{"compound": "CsKMg2SbAs", "space_group": "Imm2", "method": "PBEsol", "longitudinal sound velocity vl (polycrystalline) [km s⁻¹]": 3.161, "polycrystalline transverse sound velocity [km s⁻¹]": 1.867, "Debye temperature from elastic constants [K]": 194.9}
{"compound": "cubic double perovskite Sr₂CrNbO₆", "method": "MACE-MPA-0 (machine-learned potential)", "remark": "not the ground state", "longitudinal sound velocity vl (polycrystalline) [km s⁻¹]": 7.228, "polycrystalline transverse sound velocity [km s⁻¹]": 4.072, "Debye temperature from elastic constants [K]": 575.0}
{"compound": "Ca2ScAl2Se6", "space_group": "C2", "method": "PBEsol", "longitudinal sound velocity vl (polycrystalline) [km s⁻¹]": 4.672, "polycrystalline transverse sound velocity [km s⁻¹]": 2.702, "Debye temperature from elastic constants [K]": 313.5}
{"compound": "cubic ScF₃", "method": "LDA", "longitudinal sound velocity vl (polycrystalline) [km s⁻¹]": 7.838, "polycrystalline transverse sound velocity [km s⁻¹]": 3.921, "Debye temperature from elastic constants [K]": 524.3}
{"compound": "Zr4Cu3AuAlGa3", "space_group": "R3m", "method": "PBEsol", "longitudinal sound velocity vl (polycrystalline) [km s⁻¹]": 5.194, "polycrystalline transverse sound velocity [km s⁻¹]": 2.811, "Debye temperature from elastic constants [K]": 355.7}
{"compound": "PbSiO₃", "space_group": "Pm3̄m, cubic", "method": "vdW-DF3-opt2", "longitudinal sound velocity vl (polycrystalline) [km s⁻¹]": 6.462, "polycrystalline transverse sound velocity [km s⁻¹]": 3.726, "Debye temperature from elastic constants [K]": 565.3}
{"compound": "AcLaTl₂TeSe₃", "space_group": "Pm, monoclinic", "method": "PBEsol", "longitudinal sound velocity vl (polycrystalline) [km s⁻¹]": 2.904, "polycrystalline transverse sound velocity [km s⁻¹]": 1.603, "Debye temperature from elastic constants [K]": 165.4}
{"compound": "CoPd₂", "space_group": "C2/m, monoclinic", "method": "PBEsol", "longitudinal sound velocity vl (polycrystalline) [km s⁻¹]": 5.171, "polycrystalline transverse sound velocity [km s⁻¹]": 2.514, "Debye temperature from elastic constants [K]": 354.1}
{"compound": "Ta₂V₄RhNi", "space_group": "Pm, monoclinic", "method": "PBEsol", "longitudinal sound velocity vl (polycrystalline) [km s⁻¹]": 5.775, "polycrystalline transverse sound velocity [km s⁻¹]": 3.072, "Debye temperature from elastic constants [K]": 424.3}
{"compound": "MnNi₃Ga", "space_group": "C2/c, monoclinic", "method": "PBEsol", "longitudinal sound velocity vl (polycrystalline) [km s⁻¹]": 5.697, "polycrystalline transverse sound velocity [km s⁻¹]": 2.902, "Debye temperature from elastic constants [K]": 432.2}
{"compound": "RuAl₁₂", "space_group": "Im3̄, cubic", "method": "PET-OMat-S (machine-learned potential)", "longitudinal sound velocity vl (polycrystalline) [km s⁻¹]": 6.852, "polycrystalline transverse sound velocity [km s⁻¹]": 3.867, "Debye temperature from elastic constants [K]": 504.5}
{"compound": "Na2ScSbSe2S2", "space_group": "P2/m", "method": "PBEsol", "longitudinal sound velocity vl (polycrystalline) [km s⁻¹]": 4.589, "polycrystalline transverse sound velocity [km s⁻¹]": 2.678, "Debye temperature from elastic constants [K]": 313.1}